Formula & Space group & Functional & Mean Bader charge (In) [e] & Mean Bader charge (Bi) [e] \\
\hline
In6Bi & R-3 & r2SCAN meta-GGA & 0.03 & -0.17 \\